Density: calculated and measured

K3Bi (P63/mmc): expt.: 2.98 g/cm³ | calculated: DFT-LDA 3.298 g/cm³
LiNi6Si6 (P6/mmm): expt.: 5.5 g/cm³ | calculated: r2SCAN meta-GGA 5.75 g/cm³
K2NiF4-type K2CoF4 (I4/mmm): expt.: 3.22 g/cm³ | calculated: HSE06 hybrid DFT 3.22 g/cm³; GGA-PBEsol 3.348 g/cm³; r²SCAN+rVV10 3.36 g/cm³; r2SCAN meta-GGA 3.3 g/cm³; r²SCAN+U 3.29 g/cm³
CoBr2·6H2O (C2/m): expt.: 2460 kg/m³, or 2.46 g/cm³ (298 K); 2.5 g/cm³ | calculated: r²SCAN+U+rVV10 2.57 g/cm³
Ir3Si5 (P21/c): expt.: 10.17 g/cm³ (monoclinic) | calculated: r2SCAN meta-GGA 10.07 g/cm³; HSE06 hybrid DFT 10.2 g/cm³
Na2In2SiS6 (Cc): expt.: 3.065 g/cm³ (monoclinic, single crystal, calculated from cell, X-ray) | calculated: r²SCAN+rVV10 3.05 g/cm³; r2SCAN meta-GGA 2.96 g/cm³
Zn2P2S6 (C2/m): expt.: 3.18 g/cm³ (monoclinic); 3.207 g/cm³ (monoclinic, calculated from X-ray cell); 3.24 g/cm³ (monoclinic, calculated from X-ray cell) | calculated: r2SCAN meta-GGA 3.08 g/cm³; r²SCAN+rVV10 3.23 g/cm³; r²SCANh 3.08 g/cm³; HSE06 hybrid DFT 2.83 g/cm³; GGA-PBEsol 3.19 g/cm³
Cs2NaGdBr6 (Fm-3m): expt.: 4.19 g/cm³ | calculated: r²SCAN+rVV10 4.3 g/cm³; r2SCAN meta-GGA 4.16 g/cm³
K4Si23 clathrate: expt.: 2.39 g/cm³ (single crystal, directly measured, not X-ray density); 2.439 g/cm³ (single crystal, X-ray) | calculated: r2SCAN meta-GGA 2.44 g/cm³
cubic N2O4: expt.: 1.979 g/cm³ (solid, 78 K) | calculated: r²SCAN+U+rVV10 2.09 g/cm³; r²SCAN+D4 2.01 g/cm³; r²SCAN+D3(BJ) 2.011 g/cm³; r²SCAN+rVV10 2.09 g/cm³
KHg2 (Imma): expt.: 7.95 g/cm³ (α, KHg2 type, orthorhombic) | calculated: GGA-PBE 7.075 g/cm³; GGA-PBEsol 8.13 g/cm³; r2SCAN meta-GGA 7.68 g/cm³
reppiaite (Mn5V2O8(OH)4): expt.: 3.91 g/cm³ (reppiaite); 3.92 g/cm³ (reppiaite, measured specific gravity); 3.846 g/cm³ (reppiaite, single crystal, calculated from X-ray cell) | calculated: r²SCAN+U 3.89 g/cm³
9R-ZnS (R3m): expt.: 4.13 g/cm³ (matraite (3R), calculated from cell for pure ZnS, X-ray) | calculated: GGA-PBEsol 4.204 g/cm³; r2SCAN meta-GGA 4.132 g/cm³; HSE06 hybrid DFT 4.05 g/cm³; DFT-LDA 4.334 g/cm³; GGA-PBE 4.019 g/cm³
CrF2 (P21/c): expt.: 3.79 g/cm³ (298 K) | calculated: PBE0 3.73 g/cm³; r²SCAN+U+rVV10 3.88 g/cm³; r2SCAN meta-GGA 3.82 g/cm³; GGA-PBEsol 3.853 g/cm³; HSE06 hybrid DFT 3.72 g/cm³
SrCd11 (I41/amd): expt.: 7.91 g/cm³ (BaCd11 type, X-ray density, X-ray powder diffraction) | calculated: r2SCAN meta-GGA 7.94 g/cm³
NaCrSi2O6 (C2/c): expt.: 3.55 g/cm³ (ureyite (kosmochlor)); 3.605 g/cm³ (ureyite (diopside type), 298 K, X-ray diffraction) | calculated: r²SCAN+U 3.59 g/cm³; r²SCAN+rVV10 3.63 g/cm³; r2SCAN meta-GGA 3.59 g/cm³; HSE06 hybrid DFT 3.58 g/cm³; GGA-PBE 3.48 g/cm³